Compound; Symmetry; Case; Functional; out-of-plane strain ε⊥ for the (001) orientation [%]
Ruddlesden-Popper Ba2SnO4; I4/mmm; -3.6% equibiaxial strain in (001); PBE; 2.799
zircon GdVO4; -; -1% equibiaxial strain in (001); PBE; 0.589